According to HISS, YSnSi (Fdd2, no. 43) (remark: doubtful: the cell and its end members may not have kept one structure) has an enthalpy of mixing ΔH_mix from the I41/amd end members YSi2 and YSn2 of 84.63 meV/atom.